When the recoil ejection of F from the surface of initially bare Al(100), then modified (added F: 12.6 per nm²) (kick along the outward normal to the F atom, which has 2 F-Al bonds to the surface and is outermost, 1.27 nm² cell at 0 K) is calculated with r²SCAN molecular dynamics (remark: not checked against measurements), the outward kinetic energy of the emitted fluorine atom far from the surface, estimated for a recoil of 11.43 eV is 2.38 eV.